compound	symmetry	system	functional	result
Fe8Co2Ga	C2/m, No. 12	(40-1) surface	r2SCAN	E_vac − EF 4.0 eV
Sc4AsS3	I4/mmm	-	r2SCAN	r2SCAN electron-phonon resistivity at room temperature in the lowest-resistivity direction, including any SOC correction 25.66 μΩ-cm
Sr2Rh12Bi7	P-6	-	r²SCAN, from the optical spectrum	intraband plasma frequency 1.58 eV
Ag2Ga2SeS3	C2	temperature: 600, bands: hse06, carriers: holes, doping: 19	r²SCAN's bands fitted to HSE06's (without spin-orbit coupling)	HSE06 energy gap Eg of the underlying band structure 2.03 eV
Sc4ZrN4	I4/m	-	r2SCAN	volume per atom 13 Å³/atom
WGe2	I4/mmm, No. 139	-	r2SCAN	current spin polarization P (majority minus minority) 0.00 %; lowest Drude plasma frequency in any crystal direction 2.64 eV; highest Drude plasma frequency along any direction 3.39 eV; ρλ product 35.9 10⁻¹⁶ Ω m²; ρλ figure of merit along the optimum axis 28.4 10⁻¹⁶ Ω m²; resistivity times electron mean free path along the axis where the product is largest 41.3 10⁻¹⁶ Ω m²
Cu2MgSiSe4	Pmn21	temperature: 300	HSE06	maximum directional lattice thermal conductivity κ_lat at room temperature (BTE with HSE06 force constants) 3.57 W/m·K; HSE06-BTE average κ_lat at room temperature with no isotope scattering 3.34 W/m·K; τ_4ph⁻¹/τ_tot⁻¹ for heat-carrying phonons at room temperature (HSE06, Boltzmann equation) 14.9 %; phonon mean free path at which the normalized cumulative κL reaches 0.5 (BTE with HSE06, T = 300 K) 124.1 nm; lattice contribution to the a-axis thermal conductivity at room temperature (HSE06 + BTE) 3.57 W/m·K; b-axis lattice thermal conductivity at room temperature (HSE06, phonon BTE) 2.80 W/m·K
Cr3Mn8Si8	Pnma, No. 62	-	r2SCAN	calculated energy band gap 0.0 eV
La2InTe	P4/mmm, No. 123	(110) surface	r²SCAN+rVV10	E_surf 0.8 J m-2
KNa2GaS3	P21/c, No. 14	-	r2SCAN	static dielectric constant κ 8
ordered Mg0.75Cd0.25S	P-43m, No. 215	elements: metals	HSE06	lowest formation energy of an AB + BA antisite defect pair 0.01 eV
SrCo2In9	P6/mmm, No. 191	(20-21) surface, NSP calculation	PBEsol	E_surf 0.8 J m-2